First-principles data

formula & symmetry & functional & mean atomic volume [Å3/atom] \\
\hline
Ca₉Sb₆O₂ & #87 & r²SCAN+rVV10 & 27 \\
FeZrF₆ & #71 & r²SCAN+U & 17 \\